Compound  Symmetry  System  Method  Remark  Result
ordered Cd₀.₃₇₅Zn₀.₆₂₅O  P3m1  nickel at the zinc position (site 5 of 5), 1 out of 15  SOGGA  doubtful: the moment doesn't fit the electron count, so bands are partly filled on this k-mesh  net spin moment of the cell 2.124 μB; largest spin moment on one atom 1.604 μB
ZnHg₂Cd₂S₅  I4̄m2  arsenic at the sulfur position (next to 2 Hg and 2 Zn), 20% As-doped  r²SCAN+D4  doubtful  net spin moment of the cell 0.295 μB; largest spin moment on one atom 0.134 μB
SnHgAg₂S₂Se₂  Fmm2  arsenic at the sulfur position, 25% As-doped  r2SCAN meta-GGA  doubtful  net spin moment of the cell 0.027 μB; largest spin moment on one atom 0.008 μB
low-pressure magnesium boronitride  -  germanium at the boron position, 25% Ge-doped  DFT-LDA  doubtful: the moment doesn't fit the electron count, so bands are partly filled on this k-mesh  net spin moment of the cell 0.752 μB; largest spin moment on one atom 0.139 μB
FeTlK₂O₄  I4̄  lead at the iron position, 1 out of 4  r²SCAN50  not the ground state  net spin moment of the cell 14 μB; largest spin moment on one atom 4.319 μB
MnY₂S₄  Cmc2₁  oxygen at the sulfur position (site 4 of 4), 1 out of 16  r²SCAN+rVV10  not the ground state  net spin moment of the cell 20 μB; largest spin moment on one atom 4.467 μB
zinc tungsten oxide  P2/c  iron at the zinc position, 1 out of 4  r2SCAN meta-GGA  -  net spin moment of the cell 4 μB; largest spin moment on one atom 3.546 μB
cobaltous sulfate  Pnma  nitrogen at the oxygen position (3-fold site), 1 out of 32  DFT (PBEsol)  not the ground state  net spin moment of the cell 23 μB; largest spin moment on one atom 2.542 μB
caesium tetraiodocadmate  P2₁/m  gallium at the cadmium position, 1 out of 4  DFT (PBEsol)  -  net spin moment of the cell 1 μB; largest spin moment on one atom 0.273 μB
Pd₂CoTi₃  P4/mmm  neutral titanium antisite on the palladium site, 24 atoms/cell  AM05  doubtful  net spin moment of the cell 0.014 μB
VSe  Cmcm  Fe substituting for V, 1 in 16  r²SCAN+rVV10  -  net spin moment of the cell 1 μB; largest spin moment on one atom 3.373 μB
Al₂In₂PSb₃  Pm  neutral antimony vacancy defect (site 1 of 3), 32 atoms/cell  DFT (PBEsol)  doubtful  net spin moment of the cell 0.295 μB; largest spin moment on one atom 0.027 μB
VTa₂O₆  P4₂/mnm  cobalt at the tantalum position, 1 out of 8  r²SCAN+rVV10  not the ground state  net spin moment of the cell 12 μB; largest spin moment on one atom 2.612 μB
SrSbAsO6  P312  neutral As interstitial, 27-atom cell  DFT (PBEsol)  -  net spin moment of the cell 1 μB; largest spin moment on one atom 0.134 μB
Ca₂RaSb₂  P3̄m1  tellurium at the antimony position, 1 out of 12  TASK  doubtful  net spin moment of the cell 0.336 μB; largest spin moment on one atom 0.008 μB
HfSnGe₂O₇  C2  gallium at the germanium position, 16.7% Ga-doped  DFT (PBEsol)  -  net spin moment of the cell 1 μB; largest spin moment on one atom 0.205 μB
aluminium nitride  F4̄3m  silver at the aluminum position, 1 out of 27  PBEsol+U  -  net spin moment of the cell 2 μB; largest spin moment on one atom 0.348 μB
LiFrPo  P4/nmm  neutral hydrogen interstitial defect, 24 atoms/cell  optB86b-vdW  doubtful: the moment doesn't fit the electron count, so bands are partly filled on this k-mesh  net spin moment of the cell 0.846 μB; largest spin moment on one atom 0.123 μB
TiAg₃NaTe₄  P4̄3m  magnesium at the silver position, 1 out of 12  DFT (PBEsol)  -  net spin moment of the cell 1 μB; largest spin moment on one atom 0.435 μB
PbCaBa  Pnma  indium at the lead position, 1 out of 8  vdW-DF2  doubtful  net spin moment of the cell 0.261 μB; largest spin moment on one atom 0.036 μB
Mg2CdZn5O8  P3m1  neutral Cd vacancy, 64-atom cell  r²SCAN-L  doubtful: the moment doesn't fit the electron count, so bands are partly filled on this k-mesh  net spin moment of the cell 1.679 μB; largest spin moment on one atom 0.622 μB
Mo₆CaTe₆  P6̄  neutral native tellurium interstitial, 26 atoms/cell  revTPSS  doubtful: the moment doesn't fit the electron count, so bands are partly filled on this k-mesh  net spin moment of the cell 1.331 μB; largest spin moment on one atom 0.419 μB
beta-plumbic oxide  P4₂/mnm  magnesium at the lead position, 25% Mg-doped  HSEsol  -  net spin moment of the cell 2 μB; largest spin moment on one atom 0.424 μB
Ba2LaTaO6  R-3  Fe substituting for Ta, 1 in 4  DFT (PBEsol)  -  net spin moment of the cell 3 μB; largest spin moment on one atom 2.343 μB
phenacite-type trigermanium tetranitride  -  nickel at the germanium position, 4.17% Ni-doped  r2SCAN meta-GGA  -  net spin moment of the cell 4 μB; largest spin moment on one atom 1.850 μB
Al₃AsSb₂  P6₃mc  neutral aluminum antisite on the arsenic site, 48 atoms/cell  r2SCAN meta-GGA  doubtful: the moment doesn't fit the electron count, so bands are partly filled on this k-mesh  net spin moment of the cell 1.778 μB; largest spin moment on one atom 0.307 μB
H₂PbAlO₂F₃  P1̄  neutral native fluorine interstitial, 36 atoms/cell  MS0  -  net spin moment of the cell 1 μB; largest spin moment on one atom 0.319 μB
Sr2GeSe4  Ama2  I substituting for Se (3-fold site), 1 in 16  DFT-LDA  doubtful: the moment doesn't fit the electron count, so bands are partly filled on this k-mesh  net spin moment of the cell 0.832 μB; largest spin moment on one atom 0.173 μB
GeBi4Se7  P-3m1  Sn substituting for Bi (site 2 of 2), 1 in 12  N12  -  net spin moment of the cell 0.955 μB; largest spin moment on one atom 0.149 μB
2H-carborundum  -  hydrogen at the silicon position, 1 out of 24  PBEsol+SOC  -  net spin moment of the cell 1 μB; largest spin moment on one atom 0.300 μB; largest orbital moment on one atom, in size 0.000 μB
MgCaS₂O₈  P3̄m1  gold at the magnesium position, 1 out of 6  DFT (PBEsol)  -  net spin moment of the cell 1 μB; largest spin moment on one atom 0.527 μB
Zn4P6N12Se  I-43m  C substituting for N, 1 in 24  HLE16  -  net spin moment of the cell 0.997 μB; largest spin moment on one atom 0.488 μB